1. AgCoMo6 (space group Pm-3, no. 200), +1.6% biaxial strain parallel to (001), zero out-of-plane strain: PBEsol electronic DOS in a window of about ±0.2 eV centered on the Fermi energy 1.146 states/eV per atom, spin polarisation in the vicinity of the Fermi level -21.99 %, largest local spin magnetic moment μ_spin 0.982 μB, energy relative to the unstrained structure 13.42 meV per atom, average in-plane stress (σxx + σyy)/2 (tensile > 0) 8.668 GPa
2. Al7BN8 (space group P3m1, no. 156): LAK (remark: doubtful: it includes the strain energy of another functional's geometry) formation energy per atom -1.4 eV/atom
3. stannite Cu2HgSe4Sn (space group I-42m, no. 121): PBE (remark: doubtful: it includes the strain energy of another functional's geometry) formation energy per atom -0.2 eV/atom
4. O9Pb3TiZr2 (space group Cm, no. 8), [001] axis strained by +2.25%, remaining dimensions unchanged: GLLB-SC calculated band-gap energy 4.7 eV